C12H11N3O in P21; HSE06 hybrid DFT; calculated direct band gap 3.01 eV; calculated band gap with SOC 2.86 eV
RbRuF5 in C2/c; HSE06 hybrid DFT; calculated direct band gap 2.52 eV
alpha-barium pentafluoroaluminate; r2SCAN meta-GGA; m_e* along a 0.49 m₀; electron effective mass m_e* along the b direction 0.51 m₀; electron mass parallel to the c-axis 0.52 m₀
Ta3Sb(PO4)6 in R3; r2SCAN shifted to the HSE06 gap; zero-frequency electronic refractive index 1.77; electronic dielectric constant 3.15; optical constant n at 589 nm 1.81; Δn (long-wavelength limit) 0.012; optical birefringence at 589 nm 0.014; reciprocal dispersive power 25
Sc2Hf2BiSb in I4mm; r2SCAN meta-GGA; interband ε_2 at 3 eV 15; interband ε_2 at 5 eV 12
Re2Sr3O9 in #166; r2SCAN meta-GGA; interband ε_2 at 3 eV 0.24; interband ε_2 at 5 eV 4.0
CdHgTe2 in #160; GW (G0W0@HSE06); calculated direct band gap 0.79 eV; quasiparticle weight at the valence band maximum 0.76; quasiparticle residue at the bottom of the conduction band 0.78
Pt3IrLa8Te4 in #166; r2SCAN+rVV10; calculated energy band gap 0.00 eV
Cu4YGe2 in #136; r2SCAN meta-GGA; resistivity–mean free path product along the worst axis 23.3 ×10⁻¹⁶ Ω m²
Li2UI6 in P-31c; HSE06 hybrid DFT; calculated energy band gap 2.60 eV
CoPdSb in P4/nmm; r2SCAN meta-GGA; magnitude of e²qQ/h at the Pd site 69.2 MHz; highest Pd NQR frequency 20.7 MHz; main component V_zz of the EFG tensor at Sb -7.67 ×10²¹ V/m²; asymmetry parameter of the electric field gradient at Sb 0.00; magnitude of e²qQ/h at the Sb site 101 MHz; highest Sb NQR frequency 30.2 MHz
Ni7SbAs2 in I4/mmm; r2SCAN meta-GGA; mean Bader atomic volume of nickel 11.7 Å³; mean Bader atomic volume of antimony 16.9 Å³; mean Bader atomic volume of arsenic 15.2 Å³
Ir6HfSi4 in #187; r2SCAN meta-GGA; E_f -0.80 eV atom⁻¹
Am2MoN4 in Fddd; r2SCAN meta-GGA; average volume per atom 15.4 Å3/atom
LiPbNpO5 in C2/c; r2SCAN meta-GGA; E_f -2.26 eV atom⁻¹
PtPdZr4 in #124; r2SCAN meta-GGA; Fermi-level DOS including spin-orbit effects 1.05 per eV per atom